First-principles data

1. ordered Cd₀.₅Hg₀.₅S in No. 156, (11-20) surface, film thickness 10.4 Å: HSE06 (remark: doubtful: it includes the strain energy of another functional's geometry) surface energy per unit area 0.3 J m-2
2. MgZrN₂ in No. 141: PBEsol average volume per atom 11 Å^3/atom
3. ordered Sb₂S₁.₅Te₁.₅ in No. 10, two-dimensional structure, 2-layer-thick film: r2SCAN+D3(BJ) valence band maximum below the vacuum level 5.0 eV
4. Pt₂AgTe₃ in No. 164, Teᵢ (q = 0), 36-atom supercell, elemental reference states: r2SCAN-L (remark: doubtful: it includes the strain energy of another functional's geometry) defect formation enthalpy ΔHf 1.0 eV